Simulation summary

DD-RSH-CAM gives a Pt interstitial defect in anatase TiO2 (remark: this charge state isn't settled) a distance between Pt and its nearest neighbor O in the +5 charge state of 1.88 Å, a distance between Pt and its nearest neighbor O in the +4 charge state of 1.95 Å and a distance between Pt and its nearest neighbor O in the +2 charge state of 2.00 Å. r2SCAN meta-GGA gives interstitial Pt in ZrO2 [P42/nmc] a distance between Pt and its nearest neighbor O in the +5 charge state of 1.96 Å and a distance between Pt and its nearest neighbor O in the 0 charge state of 1.98 Å. HSE06 hybrid DFT gives a Pt interstitial defect in rhombohedral LaAlO3 a distance between Pt and its nearest neighbor O in the +2 charge state of 1.98 Å and a distance between Pt and its nearest neighbor O in the 0 charge state of 1.92 Å. HSE06 hybrid DFT predicts that Pt on Ga's site in α-Ga2O3 [R-3c] (remark: this charge state isn't settled) has a distance between Pt and its nearest neighbor O in the +3 charge state of 1.89 Å, a Pt dopant offset from the lattice site at q = +3 of 0.18 Å, a distance between Pt and its nearest neighbor O in the +2 charge state of 1.90 Å, a Pt dopant offset from the lattice site at q = +2 of 0.15 Å, a distance between Pt and its nearest neighbor O in the +1 charge state of 1.99 Å and a Pt dopant offset from the lattice site at q = +1 of 0.13 Å. HSE06 hybrid DFT gives interstitial Pt in ZnInGaO4 [R3m] (remark: this charge state isn't settled) a distance between Pt and its nearest neighbor O in the +4 charge state of 2.00 Å and a distance between Pt and its nearest neighbor O in the +2 charge state of 2.00 Å.